DFT results

ordered W0.5Mo0.5S2 (Pmmn), temperature: 300
functional: Boltzmann equation in r²SCAN+rVV10
remark: relaxed again to a volume 8% larger than its try's
directionally averaged lattice thermal conductivity κ_L at room temperature from the r2SCAN phonon BTE: 58.64 W/(m K)
lowest directional κ_L at room temperature (r2SCAN+vdW): 2.96 W/(m K)
ratio of κ_L in the most conductive direction to that in the least conductive at room temperature (Boltzmann transport, r²SCAN): 33.66
mode-averaged phonon linewidth normalized by frequency at room temperature in r2SCAN with van der Waals corrections: 0.2 %
r2SCAN BTE coherent share of κ_lat at room temperature: 0.08 %

ScHf3N4 (R-3m)
functional: r²SCAN
r2SCAN logarithmically averaged phonon energy ħω_log: 24.9 meV
clean-limit London penetration depth (r2SCAN): 38 nm
ξ_0 (clean limit, r2SCAN): 82 nm
relative width of the superconducting gap distribution on the Fermi surface (r2SCAN functional): 43 %
r2SCAN-calculated λ × mean-squared phonon energy: 1094 meV²

Na3BSe3(110) slab (C2/c)
functional: r²SCAN
specific surface energy: 0.3 J/m2

NaLaO2 (I41/amd), temperature: 300, mass of: Na, mass: 133.0
functional: Boltzmann equation in r²SCAN+rVV10, with Na's mass set to 133
relative coherence contribution to the lattice thermal conductivity at room temperature (BTE, r2SCAN, one element's mass changed): 8.00 %
four-phonon scattering fraction for heat-carrying modes at room temperature from the Boltzmann transport equation with r2SCAN and an altered atomic mass for one element: 22.0 %
phonon MFP at 50% κ_L accumulation at room temperature from the r2SCAN BTE with the atomic mass of one element modified: 20.8 nm
r2SCAN phonon thermal conductivity in the a direction at room temperature from Boltzmann transport theory with one element's mass artificially altered: 3.58 W/(m K)
κ_L along b at room temperature (r2SCAN, phonon BTE, modified mass for one element): 3.58 W/(m K)
κ_ph ∥ c (300 K, phonon BTE, DFT-r2SCAN, modified mass for one element): 3.56 W/(m K)

Mn4Al3Si5 (P2)
functional: r²SCAN
density ρ: 5.02 g/cm³
energy relative to competing phases: 87 meV/atom
cohesive energy: 4.13 eV atom⁻¹
density of states at the Fermi energy: 0.16 per eV per atom

MgZn4InAlO8(001) slab (Pm)
functional: r²SCAN
specific surface energy: 0.6 J/m2

RuB (P63/mmc)
functional: r²SCAN
line resistivity at 8 nm linewidth and 300 K (square cross-section): 16.9 μΩ cm
Drude relaxation time at room temperature (r2SCAN, with any spin-orbit correction): 5.3 fs
phonon-limited resistivity at 77 K from the Ziman formula (r2SCAN, including any spin-orbit correction): 3.35 μΩ cm
unscreened plasma frequency (r2SCAN, spin-orbit corrected where applicable): 6.32 eV
phonon-limited TCR at room temperature (r2SCAN, including any SOC correction): 0.383 % per K
ρ_max/ρ_min over directions (r2SCAN, SOC-corrected where applicable): 2.64

ScPtZn (Cmcm)
functional: r²SCAN
density ρ: 9.88 g/cm³
energy relative to competing phases: -71 meV/atom
cohesive energy: 4.74 eV atom⁻¹
density of states at the Fermi energy: 0.44 per eV per atom